First-principles data

## an isolated pair of neutral Cr and Tl atoms, lowest electronic state found, relative to the separate atoms
scalar-relativistic MP2 results
remark: not checked against measurements; lacks spin-orbit coupling, which matters here
interaction potential at an internuclear distance of 1 Å: 180.9 eV
interaction potential at an internuclear distance of 1.1 Å: 119.5 eV
interaction potential at an internuclear distance of 1.2 Å: 80.76 eV
interaction potential at an internuclear distance of 1.3 Å: 54.46 eV
interaction potential at an internuclear distance of 1.4 Å: 36.70 eV
interaction potential at an internuclear distance of 1.6 Å: 16.68 eV

## the reaction CH3NC(CH3)N* → CH3CNCH3* + N* on Ru/Si-terminated CsCl-type RuSi(110)
rev-vdW-DF2 results
remark: this method missed its lab check
activation barrier relative to the adsorbed reactant: 0.54 eV

## 6-atom iron cluster on the (0001) surface of ruthenium, lowest form found, unreacted with the surface
RPBE results
remark: the same calculation in r2SCAN+rVV10 missed its lab check; its magnetic state differs between methods
Eb/n relative to isolated adatoms (positive = attractive): 0.20 eV
energy to remove one atom from the cluster as an isolated adatom: 0.37 eV
E_f/atom, referenced to the bulk metal: 0.33 eV
Eb = (E_slab + n E_atom − E_cluster/slab)/n: 3.94 eV
fragmentation energy into adsorbed clusters of 3 and 3 atoms: 0.63 eV

## amorphous SiO2 with 4.1×10¹⁴ OH/cm², reaction CoCp(CO)2 → Co(C5H5)(CO)* + CO (CoCp(CO)2 = dicarbonyl(cyclopentadienyl)cobalt), 1.45 nm² cell, gas at 10 Pa
transition-state theory on r2SCAN+rVV10 results
remark: this method missed its lab check on sticking probabilities; one patch of a glass that a learned potential made; the slab has a lower form; with estimated vibrations
log10 of the net rate per site in s⁻¹ at 150 °C, ignoring competing reactions: -15.5
log10 of the net rate per site in s⁻¹ at 250 °C, ignoring competing reactions: -12.6
log10 of the net rate per site in s⁻¹ at 350 °C, ignoring competing reactions: -10.6
log10 of the net rate per site in s⁻¹ at 450 °C, ignoring competing reactions: -9.1

## amorphous Ga2O3, Ga atom (with a share of the trapped electrons; neighbours O at 1.87, 1.90 and 1.94 Å; nearest metal Ga at 2.39 Å; 4.55 Å from the defect) at interstitial H (charge -1; as a hydroxyl; nearest metals Ga at 2.5 Å, Ga at 2.5 Å, Ga at 2.8 Å, Ga at 3.0 Å and Ga at 3.0 Å)
LAK ΔSCF on r2SCAN geometries results
remark: not checked against measurements; a learned potential made the glass; metals trap two of the electrons, and in HSE06 such forms are almost never as stable as charge +1; includes a lasting rearrangement of the glass; without the cell's charged background, about 0.2 eV higher per unit of positive charge
core-electron binding energy shift ΔCEBE of Ga 2p from the Ga mean in the defect-free film: -0.32 eV

## cerium-doped HfO2 in the polar Pca2_1 phase, Ce on 6.25% of cation sites, (111) film at +2% biaxial strain, one quasi-random Hf30Ce2O64 cell, uniform polarization reversal through the tetragonal structure
r2SCAN+rVV10 results
remark: this method missed its lab check; real films switch at far lower fields
Ec,int from the path's maximum slope, forward direction: 13.5 MV/cm
intrinsic coercive field from max. dE/dP along the path, backward switching: 13.0 MV/cm

## amorphous Al2O3 with 7.2 OH per nm², reaction O-H* + MoO2Cl2 → O-MoO2Cl* + HCl at a full inhibitor layer of benzenethiol (bound by PhSH + OH* → C6H5S* + H2O; 2.7 per nm²), less one molecule per cell,, 1.11 nm² cell, gas at 10 Pa
transition-state theory on HSE06-D3(BJ)//r2SCAN+rVV10 results
remark: not checked against measurements; one patch of a glass that a learned potential made; the slab has a lower form; with estimated vibrations
log10 of the net rate per site in s⁻¹ at 250 °C, ignoring competing reactions: -0.1
log10 of the net rate per site in s⁻¹ at 400 °C, ignoring competing reactions: 0.0
log10 of the net rate per site in s⁻¹ at 550 °C, ignoring competing reactions: 0.0

## non-crystalline Si3N4 with 4.3 surface NH2 and 4.3 surface NH per square nanometer, reaction N-H* + Ru(EtCp)2 → N-Ru(EtCp)* + EtCpH (Ru(EtCp)2 = bis(ethylcyclopentadienyl)ruthenium) at a full inhibitor layer of methanesulfonic acid (bound by MeSO3H + NH2* → CH3SO3* + NH3; 3.4 per nm²), less one molecule per cell,, 1.16 nm² cell
HSE06-D3(BJ)//r2SCAN+rVV10 results
remark: not checked against measurements; a spectator ligand has slipped on or left its metal; an unconfirmed saddle; its edge-sharing tetrahedra may be unusually reactive; one patch of a glass that a learned potential made; the slab has a lower form
ΔE‡ relative to the separated reactants: 2.68 eV
energy barrier with respect to the adsorbed state: 3.66 eV
TS energy on the inhibited surface relative to that on the uninhibited surface, each at its best site: 1.00 eV

## C at the Σ3 (112) coherent twin (symmetric tilt about [1-10]) in bcc Mo, interstitial, 8.22 solute atoms per nm²
PBEsol + Landauer transport results
remark: the same calculation in r2SCAN missed its lab check on pure metals' clean boundaries
ΔγGB (specific resistance change from the clean GB): 0.383 fΩ m²
Sharvin-corrected specific resistance: 1.02 fΩ m²
1 − T̄ (T̄ = mean electron transmission probability): 56.0 %
Landauer conductance divided by cross-sectional area: 0.5461 ×10¹⁵ S/m²

## Cu at the Σ11 (113)[1-10] symmetric tilt grain boundary of fcc Al, substituting for Al 1.3 Å from the boundary plane, one solute atom per 0.93 nm²
r²SCAN results
remark: this method missed its lab check
energy of the segregated solute minus that of the solute on a substitutional site in bulk Al: -0.05 eV

## free-standing (110) slab of polar orthorhombic (Pca21) Hf0.5Zr0.5O2 with 8 cation layers, polar axis c, Hf and Zr in alternate planes, with 1 HF taken up on each face per 37 Å² cell
HSE06 on r2SCAN+rVV10 geometries results
remark: this method missed its lab check; sensitive to the arrangement of H; the k-mesh can miss a band edge
depth of the bulk valence band maximum below the average of the two surface vacuum levels: 8.37 eV

## reaction 3 Rh(CH2CHCH2)(CO)2(g) + 2 Si2H6(g) → Rh3Si4(s) + 3 CH3CHCH2(g) + 6 CO(g) + 9/2 H2(g)
ωB97M(2) with measured sublimation enthalpies and rev-vdW-DF2's formation energy of the solid results
remark: the same calculation in ωB97M-V missed its lab check
heat of reaction at 298 K (ΔH): -5.49 eV

## wurtzite-structure AlN alloyed with B at 8.33% cation-site occupancy, B atoms filling entire columns along c, stress-free, Al44B4N48 cell, lowest unconstrained path found for polarization reversal in 48 formula units
r2SCAN+rVV10 results
remark: not checked against measurements
transition-state energy for polarization switching, relative to the initial polar state: 86.6 meV per formula unit

## the gas-phase reaction VCl → V + Cl
a collision-limit estimate on ωB97M(2)//PBE0-D3(BJ) results
remark: not checked against measurements; a ground state's spin is unsure
log10(k∞,max/s⁻¹) at 200 °C: -30.9
log10(k∞,max/s⁻¹) at 300 °C: -22.9
log10(k∞,max/s⁻¹) at 400 °C: -17.3

## acidic Si–O hydrolysis (cluster: Si(OH)2F-OSiH3, model for: SiO2, etchant: aq. H3O⁺), 4 further explicit waters, etchant at 1 mol/L, an alternative to the lowest path found, associative path
r2SCAN-D4/SMD//B3LYP-D4 results
remark: this method missed its lab check; probably too high, as the hydronium must stay beside the bond
overall free-energy barrier ΔG‡ (25 °C, largest climb from the reactants or any earlier minimum): 63.4 kJ/mol

## one Mn atom on free-standing monolayer h-BN with a divacancy
r2SCAN+rVV10 results
remark: not checked against measurements; leaving the opening costs more
through-sheet diffusion barrier from where the atom lands: 0.05 eV